Computed values

[r²SCAN] Al2GeO13SiSnTi2 in P3: total (electronic + ionic) dielectric constant = 11.7
[TASK] Au2BaO2 in I4_1/amd: theoretical band gap = 2.92 eV
[r²SCAN] pentatitanium trisilicide (Ti5Si3) in P6_3/mcm, spin-orbit: if heavy: phonon-limited resistivity at 300 K along the most conductive direction (r2SCAN, with any spin-orbit correction) = 30.14 μΩ cm, resistivity anisotropy ρ_max/ρ_min (r2SCAN, with any spin-orbit correction) = 2.08, r2SCAN Ziman electron-phonon resistivity at 77 K, SOC-corrected where applicable = 4.91 μΩ cm, d ln ρe-ph/dT at T = 300 K (r2SCAN, SOC-corrected where applicable) = 0.392 % per K, Drude relaxation time at 300 K (r2SCAN, with any spin-orbit correction) = 16.2 fs, Drude plasma frequency from r2SCAN, SOC-corrected where applicable = 2.56 eV
[r2SCAN+rVV10] AlInSb2 in P-4m2: theoretical band gap = 1.00 eV